Calculations on B2 PdIn (+0.75% [111] uniaxial strain) with MACE-MPA-0 (machine-learned potential) yield an energy relative to the unstrained structure of 0.340 meV atom⁻¹ and a uniaxial stress (tension positive) of 0.789 GPa.

Calculations on TaIrGe (F-43m, No. 216) ((110)-plane biaxial strain: +2%) with SCAN+rVV10 yield an energy relative to the unstrained structure of 16.15 meV atom⁻¹ and a mean in-plane stress (negative in compression) of 7.369 GPa.

With MS1, we obtain for Si7C (P-4m2, No. 115) ((001)-plane biaxial strain: +0.5%) an energy relative to the unstrained structure of 0.530 meV atom⁻¹ and a mean in-plane stress (negative in compression) of 1.066 GPa.

Calculations on MgB2SeS3 (Cm) (+1.5% biaxial strain in the (100) plane) with PBEsol yield an energy relative to the unstrained structure of 2.709 meV atom⁻¹ and a mean in-plane stress (negative in compression) of 1.631 GPa.

With r2SCAN, we obtain for ordered Mg0.5Hg0.25Zn0.25Te (Pmm2, No. 25) ((100)-plane biaxial strain: -0.8%) an energy relative to the unstrained structure of 0.930 meV atom⁻¹ and a mean in-plane stress (negative in compression) of -0.571 GPa.

With r2SCAN, we obtain for CdHgSTe (R3m) (-3.6% biaxial strain in the (10-10) plane, other dimensions held) (remark: doubtful: two programs disagree under PBEsol) an energy relative to the unstrained structure of 27.72 meV atom⁻¹.

Calculations on RbHS (rubidium hydrosulfide) (Cmcm, No. 63) ((001)-plane biaxial strain: -1%) with SevenNet-l3i5 (machine-learned potential) yield an energy relative to the unstrained structure of 0.393 meV atom⁻¹ and a mean in-plane stress (negative in compression) of -0.228 GPa.

Calculations on spinel zinc gallate (Fd-3m, No. 227) (-1.5% strain along the [111] axis, no transverse cell relaxation) with r²SCAN+D3(BJ)-ATM yield an energy relative to the unstrained structure of 2.629 meV atom⁻¹ and a uniaxial stress (tension positive) of -5.516 GPa.

Calculations on L12 TiPd3 (Pm-3m, No. 221) (-1.5% [111] uniaxial strain) with r2SCAN yield an energy relative to the unstrained structure of 3.159 meV atom⁻¹ and a uniaxial stress (tension positive) of -4.643 GPa.

Calculations on Ta2O5 (tantalum pentoxide) (Cmmm, No. 65) (sheared by +1.5% between the [001] and [100] axes) with r²SCAN+D3(BJ) yield an energy relative to the unstrained structure of 0.649 meV atom⁻¹ and a tangential stress of 1.010 GPa.

Calculations on ScNbO4 (C2/m) (+2.4% biaxial strain in the (001) plane, other dimensions held) with r²SCAN+D3(BJ)-ATM yield an energy relative to the unstrained structure of 19.28 meV atom⁻¹ and a mean in-plane stress (negative in compression) of 8.825 GPa.

With PBEsol, we obtain for Pb3CdS2Se2 (R3m, No. 160) (sheared by +1.2% between the [11-20] and [1-100] axes) an energy relative to the unstrained structure of 0.251 meV atom⁻¹ and a tangential stress of 0.264 GPa.

Calculations on CdZn3Hg2S5Se (Cm, No. 8) ((001) plane strained biaxially by +3.6%, remaining dimensions unchanged) with Stillinger-Weber (force field) yield an energy relative to the unstrained structure of 29.80 meV atom⁻¹ and a mean in-plane stress (negative in compression) of 5.435 GPa.

With AM05, we obtain for KAg3ZrSe4 (P-43m) (+1.6% uniaxial strain along [110], other dimensions held) an energy relative to the unstrained structure of 0.833 meV atom⁻¹ and a uniaxial stress (tension positive) of 0.618 GPa.

Calculations on Cs3TaS2Se2 (Fmm2, No. 42) ((001)-plane biaxial strain: -1%) with r2SCAN yield an energy relative to the unstrained structure of 0.937 meV atom⁻¹ and a mean in-plane stress (negative in compression) of -0.386 GPa.

With LDA, we obtain for RbSc2Cl7 (Cmmm, No. 65) ((001)-plane biaxial strain: -3%) an energy relative to the unstrained structure of 18.05 meV atom⁻¹ and a mean in-plane stress (negative in compression) of -4.218 GPa.

With GFN1-xTB (tight binding), we obtain for B5N3PAs (Imm2) (+1.5% shear strain between [001] and [100]) an energy relative to the unstrained structure of 1.359 meV atom⁻¹ and a tangential stress of 3.463 GPa.

Calculations on Ge5Si2C (P3m1, No. 156) (-1.5% [11-20] uniaxial strain) with HSE06 yield an energy relative to the unstrained structure of 2.067 meV atom⁻¹ and a uniaxial stress (tension positive) of -2.308 GPa.

Calculations on Pb3SnO6 (R-3, No. 148) (+1% [11-20] uniaxial strain) with LDA yield an energy relative to the unstrained structure of 0.636 meV atom⁻¹ and a uniaxial stress (tension positive) of 1.475 GPa.

Calculations on AgCuMgSnTe4 (I-4, No. 82) (+1% [001] uniaxial strain) with MACE-MPA-0 (machine-learned potential) yield an energy relative to the unstrained structure of 0.218 meV atom⁻¹ and a uniaxial stress (tension positive) of 0.219 GPa.

Calculations on Ga6P2As3Sb (P-4m2) (+3% biaxial strain in the (001) plane, other dimensions held) with GFN1-xTB (tight binding) yield an energy relative to the unstrained structure of 17.04 meV atom⁻¹ and a mean in-plane stress (negative in compression) of 3.495 GPa.

Calculations on Hg6ZnS2Se5 (R3m, No. 160) (sheared by +3.38% between the [0001] and [1-100] axes) with r²SCAN+rVV10 yield an energy relative to the unstrained structure of 1.149 meV atom⁻¹ and a tangential stress of 0.406 GPa.

Calculations on ordered Mg0.5Cd0.5Te (P-4m2, No. 115) ((001)-plane biaxial strain: +3%) with LDA yield an energy relative to the unstrained structure of 6.876 meV atom⁻¹ and a mean in-plane stress (negative in compression) of 1.103 GPa.

With PBEsol, we obtain for Ta2Nb2AsN3 (Pmm2) (+1.6% biaxial strain in the (001) plane) an energy relative to the unstrained structure of 10.82 meV atom⁻¹ and a mean in-plane stress (negative in compression) of 8.739 GPa.